According to DFT-LDA, a (0 1 0)-oriented Cu₂HgSiSSe₃ surface (Cm) (4.0 Å film) has a VBM depth below vacuum of 5.55 eV.
At the DFT (PBEsol) level, Cs₂CuAuBr₆ (I4/mmm) shows an elastic stiffness coefficient c13 of 5.73 GPa, an elastic stiffness coefficient c33 of 29.91 GPa, an elastic stiffness coefficient c44 of 6.18 GPa, a Voigt-Reuss-Hill Poisson ratio ν_VRH of 0.275, a longitudinal wave velocity of the polycrystalline aggregate of 2.253 km/s and an isotropic aggregate VS of 1.256 km/s.
At the r2SCAN meta-GGA level, Cu₅Si₂S₇ (C2) shows an a-axis lattice constant of 11.51 Å, a b of 5.278 Å and a length of lattice vector c of 8.126 Å.
At the r2SCAN meta-GGA level, neutral V_Co in ScCoCuSn (F-43m) (32-atom cell) shows a mean density of states in a window of roughly ±0.4 eV centred on EF of 0.672 states/eV per atom.
At the HSE06+D3(BJ) level, Al_Se in trigonal selenium (P3₁21) (3.7% Al) shows a calculated max. energy gap near EF of 0.495 eV and a calculated occupied-unoccupied gap of 0.000 eV. In the lab, undoped Se (P3121) shows a band gap of 1.8 eV (298 K).
According to EV93, the (001) surface of LiAs (P21/c) (9.4 Å film) has an electron affinity χ of 2.57 eV.
At the HLE16 level, a (0 1 0)-oriented RbAgH₂Br₄ surface (I222) (12.1 Å film) shows a VBM depth below vacuum of 7.84 eV.
At the HSE06 hybrid DFT level, Fe_Co (site 6 of 7) in Ru₂Co₇Cu₇ (P3m1) (14.3% Fe) shows a mean density of states in a window of roughly ±0.4 eV centred on EF of 0.369 states/eV per atom, a degree of spin polarisation around EF of -13.69 %, a cell spin magnetic moment of 15.13 μB and a maximum spin magnetic moment on a single atom of 3.243 μB.